Calculated properties

When BaHgO₇P₂ (P1̄, #2) is calculated with r2SCAN, the field gradient Vzz (Ba) is 8.11 ×10²¹ V/m², the field gradient's asymmetry (Ba) is 0.46, the quadrupole coupling size (Ba) is 46.3 MHz and the highest NQR line (Ba) is 23.9 MHz.

When EuAcPd4 (F-43m) is calculated with r2SCAN, the field gradient Vzz (Eu) is 0.00 ×10²¹ V/m², the field gradient Vzz (Ac) is 0.00 ×10²¹ V/m², the field gradient Vzz (Pd) is -12.3 ×10²¹ V/m², the field gradient's asymmetry (Pd) is 0.00, the quadrupole coupling size (Pd) is 196 MHz and the highest NQR line (Pd) is 58.8 MHz.

When Cl₆InNa₃ (P3̄1c, #163) is calculated with r2SCAN+rVV10, the field gradient Vzz (In) is -1.14 ×10²¹ V/m², the field gradient's asymmetry (In) is 0.00, the quadrupole coupling size (In) is 21.3 MHz, the highest NQR line (In) is 3.55 MHz, the field gradient Vzz (Cl) is 10.3 ×10²¹ V/m² and the field gradient's asymmetry (Cl) is 0.20.

When BaPdTlPb (Cmc21) is calculated with r2SCAN, the field gradient Vzz (Ba) is -7.55 ×10²¹ V/m², the field gradient's asymmetry (Ba) is 0.98, the quadrupole coupling size (Ba) is 43.1 MHz, the highest NQR line (Ba) is 24.7 MHz, the field gradient Vzz (Pd) is 5.73 ×10²¹ V/m² and the field gradient's asymmetry (Pd) is 0.29.

When CuF₅Fr (Immm, #71) is calculated with r2SCAN, the field gradient Vzz (Fr) is 22.3 ×10²¹ V/m², the field gradient's asymmetry (Fr) is 0.21, the field gradient Vzz (Cu) is -4.97 ×10²¹ V/m², the field gradient's asymmetry (Cu) is 0.02, the quadrupole coupling size (Cu) is 26.4 MHz and the highest NQR line (Cu) is 13.2 MHz.

We ran r2SCAN+U+rVV10 on Cl₃RbV (P6₃/mmc, #194) and found that its field gradient Vzz (Rb) is 1.60 ×10²¹ V/m², its field gradient's asymmetry (Rb) is 0.00, its quadrupole coupling size (Rb) is 5.17 MHz, its highest NQR line (Rb) is 2.59 MHz, its field gradient Vzz (V) is -0.28 ×10²¹ V/m² and its field gradient's asymmetry (V) is 0.01.

We ran r2SCAN on MgAg2Ga6 (P6/mmm) and found that its field gradient Vzz (Ga) is -3.23 ×10²¹ V/m², its field gradient's asymmetry (Ga) is 0.35, its quadrupole coupling size (Ga) is 13.3 MHz and its highest NQR line (Ga) is 6.81 MHz.

We ran r2SCAN on CoFe₄ (I4/mmm, #139) and found that its field gradient Vzz (Co) is -0.50 ×10²¹ V/m², its field gradient's asymmetry (Co) is 0.00, its quadrupole coupling size (Co) is 5.06 MHz and its highest NQR line (Co) is 1.08 MHz.

When CsRh₅S₈ (C2/m, #12) is calculated with r2SCAN, the field gradient Vzz (Cs) is -8.40 ×10²¹ V/m², the field gradient's asymmetry (Cs) is 0.82, the quadrupole coupling size (Cs) is 0.696 MHz and the highest NQR line (Cs) is 0.138 MHz.

When BiP₁₄Zn (Pnma, #62) is calculated with r2SCAN, the field gradient Vzz (Zn) is -2.98 ×10²¹ V/m², the field gradient's asymmetry (Zn) is 0.89, the quadrupole coupling size (Zn) is 8.79 MHz, the highest NQR line (Zn) is 2.37 MHz, the field gradient Vzz (Bi) is 63.1 ×10²¹ V/m² and the field gradient's asymmetry (Bi) is 0.20.

We ran r2SCAN on AtHO₄Zn (Cc, #9) and found that its field gradient Vzz (H) is 4.04 ×10²¹ V/m², its field gradient's asymmetry (H) is 0.02, its quadrupole coupling size (H) is 0.279 MHz and its highest NQR line (H) is 0.211 MHz.

We ran r2SCAN on CrGe₆Mn₆ (P6/mmm, #191) and found that its field gradient Vzz (Cr) is -1.20 ×10²¹ V/m², its field gradient's asymmetry (Cr) is 0.00, its quadrupole coupling size (Cr) is 4.35 MHz, its highest NQR line (Cr) is 2.18 MHz, its field gradient Vzz (Mn) is -5.93 ×10²¹ V/m² and its field gradient's asymmetry (Mn) is 0.35.

When BrF₂KSn (P2₁/m, #11) is calculated with r2SCAN+rVV10, the field gradient Vzz (Br) is -4.71 ×10²¹ V/m², the field gradient's asymmetry (Br) is 0.44, the quadrupole coupling size (Br) is 35.1 MHz and the highest NQR line (Br) is 18.1 MHz.

We ran r2SCAN on As₃GaPt₄Sr₂ (P4̄m2, #115) and found that its field gradient Vzz (Sr) is -1.19 ×10²¹ V/m², its field gradient's asymmetry (Sr) is 0.36, its quadrupole coupling size (Sr) is 8.77 MHz, its highest NQR line (Sr) is 1.45 MHz, its field gradient Vzz (Ga) is -4.46 ×10²¹ V/m² and its field gradient's asymmetry (Ga) is 0.00.

We ran r2SCAN+U on FeLaMgNiO₆ (Pc, #7) and found that its field gradient Vzz (Fe) is -0.75 ×10²¹ V/m² and its field gradient's asymmetry (Fe) is 0.47.

We ran r2SCAN+rVV10 on C₂₆H₃₈N₄NiO₄ (P1̄, #2) and found that its field gradient Vzz (Ni) is 8.05 ×10²¹ V/m², its field gradient's asymmetry (Ni) is 0.40, its quadrupole coupling size (Ni) is 31.5 MHz and its highest NQR line (Ni) is 16.2 MHz.